Computed values

Calculations on the (10-10) face of 2H-AlN (film 16.2 angstroms in thickness) with vdW-DF-cx (remark: doubtful: it includes the strain energy of another functional's geometry) yield a surface energy γ of 2.74 J m-2.
With PBE+D3(BJ), we obtain for a free-standing 2D crystal of trigonal Cd2PCl (P3m1, No. 156) (3-layer-thick film) an energy of cleavage of 0.33 J m-2.
Calculations on PtNiGeSi (P4mm) with PET-OMat-S (machine-learned potential) yield a bulk modulus K of 149 GPa.
Calculations on monoclinic MoMnO4 (P2/c, No. 13) with PBE+U (remark: not the ground state; doubtful: the moment doesn't fit the electron count, so bands are partly filled on this k-mesh) yield a maximum atom-resolved spin moment of 3.204 Bohr magnetons.
With rVV10, we obtain for a free-standing 2D crystal of monoclinic WZnO4 (C2/c, No. 15) (3-layer-thick film) a CBM depth below vacuum of 4.55 eV.
With rev-vdW-DF2, we obtain for a free-standing 2D crystal of monoclinic ordered HfS0.5Se1.5 (Pm, No. 6) (3-layer-thick film) (remark: doubtful) an ionization potential of 5.80 eV.
Calculations on As substituting for C (next to 3 Si and 1 Ta) in TaSiC2 (P3m1) (25% As) with MS2 yield a mean density of states in a window of roughly ±0.4 eV centred on EF of 0.303 states/eV per atom.
In experiments on the (110) surface of GaAs (F-43m), the electron affinity is 4.07 eV (single crystal, (110) face, photoelectric threshold minus gap). Calculations on the (110) face of zinc-blende GaAs (film 16.1 angstroms in thickness) with PBEsol yield a CBM depth below vacuum of 4.09 eV.